Calculated properties

* TiAu₄Ag (No. 12): PBEsol B0 161 GPa
* CoNiSi₂ (No. 99): r²SCAN calculated density 6.472 g cm⁻³, average nearest-neighbour interatomic distance 2.326 Å, unit cell dimension a 3.078 Å, length of lattice vector c 4.707 Å, mean distance between the cobalt site and the 10 closest atoms 2.468 Å